{"formula": "NaLi3H8N4", "sg": "I-4", "case": "neutral vacant hydrogen site (site 2 of 2), supercell size: 32 atoms", "xc": "DFT (PBEsol)", "total magnetic moment per cell [μB]": 1}
{"formula": "wurtzite zinc selenide", "case": "substitutional antimony on the selenium site, biaxial ε∥ = +2% on (0001), doping level 1/18", "xc": "hybrid DFT (HSE06)", "remark": "doubtful", "total magnetic moment per cell [μB]": 1}
{"formula": "GaAlB4N6", "sg": "Cm", "case": "substitutional zinc on the aluminum site, site fraction 1/6", "xc": "DFT (PBE)", "remark": "doubtful", "total magnetic moment per cell [μB]": 0.332, "maximum site-projected spin moment [μB]": 0.038}
{"formula": "ordered Sc0.5Al0.5N", "sg": "P-6m2", "case": "neutral vacant scandium site, supercell size: 48 atoms", "xc": "DFT (PBE)", "remark": "doubtful: the moment doesn't fit the electron count, so bands are partly filled on this k-mesh", "total magnetic moment per cell [μB]": 0.702, "maximum site-projected spin moment [μB]": 0.043}
{"formula": "gallium phosphide", "sg": "R-3m", "case": "neutral gallium-on-phosphorus antisite, 28-atom supercell at +0.75% (0001) epitaxial strain", "xc": "DFT (PBEsol)", "remark": "doubtful", "total magnetic moment per cell [μB]": 0.122, "maximum site-projected spin moment [μB]": 0.008}
{"formula": "W3MoS5Se3", "sg": "P3m1", "case": "neutral selenium-on-tungsten antisite (site 2 of 3), supercell size: 36 atoms", "xc": "PBE+D3(BJ)", "total magnetic moment per cell [μB]": 0.088, "maximum site-projected spin moment [μB]": 0.026}
{"formula": "aluminum niobate", "sg": "Pnc2", "case": "neutral niobium-on-aluminum antisite, supercell size: 48 atoms", "xc": "DFT (r2SCAN)", "total magnetic moment per cell [μB]": 2, "maximum site-projected spin moment [μB]": 0.446}
{"formula": "Si6CGe5", "sg": "Pmm2", "case": "substitutional indium on the silicon site (site 2 of 4), site fraction 1/12", "xc": "HSEsol", "remark": "doubtful", "total magnetic moment per cell [μB]": 0.000, "maximum site-projected spin moment [μB]": 0.000}
{"formula": "lead fluoride", "sg": "Immm", "case": "substitutional copper on the lead site, biaxial ε∥ = +1.6% on (110), doping level 1/8", "xc": "DFT (PBEsol)", "remark": "doubtful", "total magnetic moment per cell [μB]": 1}
{"formula": "Ba2CaWS6", "sg": "I4/m", "case": "substitutional lanthanum on the barium site, site fraction 1/6", "xc": "DFT (PBEsol)", "remark": "doubtful", "total magnetic moment per cell [μB]": 0.324, "maximum site-projected spin moment [μB]": 0.072}
{"formula": "boron subphosphide", "sg": "R-3m", "case": "neutral vacant phosphorus site, supercell size: 28 atoms", "xc": "DFT (LDA)", "remark": "doubtful: the moment doesn't fit the electron count, so bands are partly filled on this k-mesh", "total magnetic moment per cell [μB]": 0.830, "maximum site-projected spin moment [μB]": 0.194}
{"formula": "BN", "sg": "P-6m2", "case": "Sn substituting for B (site 1 of 2), 1 in 18", "xc": "rev-vdW-DF2", "total magnetic moment per cell [μB]": 1, "maximum site-projected spin moment [μB]": 0.316}
{"formula": "α-cadmium indium selenide", "case": "substitutional phosphorus on the selenium site, site fraction 1/16", "xc": "DFT (r2SCAN)", "total magnetic moment per cell [μB]": 0.998, "maximum site-projected spin moment [μB]": 0.365}
{"formula": "ordered AlSe0.75S0.25", "sg": "P3m1", "case": "substitutional iron on the aluminum site (site 2 of 4), site fraction 1/16", "xc": "PBE+D3(BJ)", "remark": "doubtful", "total magnetic moment per cell [μB]": 3}
{"formula": "ordered W0.25Mo0.75Te2", "sg": "Pmm2", "case": "neutral vacant molybdenum site (site 2 of 3), supercell size: 24 atoms", "xc": "rev-vdW-DF2", "remark": "doubtful", "total magnetic moment per cell [μB]": 0.335, "maximum site-projected spin moment [μB]": 0.064}
{"formula": "InGa3Al2P6", "sg": "R3", "case": "neutral gallium-on-phosphorus antisite (site 3 of 4), supercell size: 24 atoms", "xc": "PBEsol+D3", "remark": "doubtful", "total magnetic moment per cell [μB]": 0.000}